Computed values

| formula | case | functional | remark | ¹¹⁵In quadrupole coupling C_Q (eQV_zz/h) [MHz] |
|---|---|---|---|---|
| amorphous InGaZnO4 of low density (4.75 g/cm³) | In atom (bonded to 5 O; 3.81 Å from the defect) at an O vacancy holding one H (charge -1; as H on metal; the missing O was bonded to 2 In and 1 Ga; nearest metals Ga at 1.6 Å, In at 2.3 Å, Ga at 3.3 Å, In at 3.6 Å and In at 3.7 Å) | LAK on r²SCAN geometries | such values missed their lab check, which had only other elements; a learned potential made the glass; metals trap two of the electrons, and in HSE06 such forms are almost never as stable as charge +1 | 230 |